| compound | symmetry | system | functional | remark | net spin magnetization integrated over the cell [μB] | largest local spin magnetic moment μ_spin [μB] |
|---|---|---|---|---|---|---|
| CdZn6S7 | No. 160 | neutral H interstitial, 42-atom cell | r2SCAN+D3(BJ) | doubtful: the moment doesn't fit the electron count, so bands are partly filled on this k-mesh | 0.875 | 0.158 |